Simulation summary

* reaction Ru(cyclo[C(C(CH3)2)CHCHC(CH3)CHCH])* → Ru* + cyclo[C(C(CH3)2)CHCHC(CH3)CHCH]* on Ru(0001): rev-vdW-DF2 (remark: this method puts whole depositions too far uphill) reaction energy relative to isolated adsorbed species, without coadsorbate interactions -0.47 eV
* the gas-phase dissociative electron attachment e⁻ + CuCl(NCMe) → Cu(NCMe)⁻ (as loosely held pieces) + Cl, NCMe: acetonitrile: CCSD(T)//ωB97X-D3(BJ) (remark: not checked against measurements) E_th (thermochemical, 0 K) 3.95 eV
* N vacancy in the near-interface region of a SiO2/Si3N4 heterostructure, site in the amorphous Si3N4 film, 3.1 Å off interface 1, CN = 3 (Si): TASK (remark: one site in one model; the glass itself may hold the carrier; not converged with the cell's size; the same calculation in HSE06 missed its lab check) trap energy E_T − E_V for the -3/-4 transition, with respect to the a-Si3N4 valence band 3.86 eV
* reaction Al(acac)(CH3)2* → Al(acac)(CH3)* + CH3* on Mo(111), acac: acetylacetonate: harmonic transition-state theory on optB88-vdW//rev-vdW-DF2 (remark: the same calculation in rev-vdW-DF2 missed its lab check on barriers) log10(k_f/s⁻¹) at 200 °C 7.8, log10(k_f/s⁻¹) at 300 °C 8.8, log10(k_f/s⁻¹) at 400 °C 9.6, 300 °C reverse rate constant per site at unit coverages, log10(k/s⁻¹) 3.9, log10 of the fraction of gas-phase collisions with the surface that lead to reaction at 300 °C 0.0